DFT results

When the coordination polymer {Ca(NH2-pyz)[Pt(CN)₄]}_n is calculated with r2SCAN-D4, the E_b(SO₂) is 66.4 kJ/mol, the E_b(N₂O) is 34.9 kJ/mol, the D_calc is 1.52 g/cm3 and the maximum free sphere diameter D_f is 4.1 Å.